DFT results

When the C(O)-K(i) associate in α-quartz SiO2 in P3221 (charge -1, atom: K with 8 O at 2.49 to 3.01 Å and 1 Si at 3.00 Å, part of the defect) is calculated with HSE06 ΔSCF on r²SCAN geometries (remark: such values missed their lab check, which had only other elements), the K 2p binding energy minus that of interstitial potassium in charge state +1 is -1.33 eV.